Computed values

According to r2SCAN, Cs2Na2ThO4 (C2/m) has a compression modulus of 41 GPa.

According to r2SCAN, tetragonal Mg2PdIn8 (P4/mmm, No. 123) has a compression modulus of 52 GPa.

According to r2SCAN, Nb3Mo3SnGe (R3) has a compression modulus of 210 GPa.

According to r2SCAN, orthorhombic ScMoGe (Pnma, No. 62) has a compression modulus of 143 GPa.

At the r2SCAN level, triclinic Li4HP5O15 (P-1, No. 2) shows a compression modulus of 53 GPa.

According to r2SCAN, tetragonal BaMg2InSi (I4mm, No. 107) has a compression modulus of 44 GPa.

According to r²SCAN+U+rVV10, tetragonal Tl3FeCl5 (I422, No. 97) has a compression modulus of 24 GPa.

According to r2SCAN, orthorhombic Co2Pd6Cu (Fmmm, No. 69) has a compression modulus of 174 GPa.

According to r2SCAN, trigonal SrAl2C2 (P-3m1, No. 164) has a compression modulus of 122 GPa.

At the r2SCAN level, tetragonal TaRhIrZn (I-4m2, No. 119) shows a compression modulus of 256 GPa.

At the r2SCAN level, GdFe6Ga6 (Immm) shows a compression modulus of 125 GPa.

At the r²SCAN+rVV10 level, rhombohedral Ba8Pt3As (R-3m, No. 166) shows a compression modulus of 16 GPa.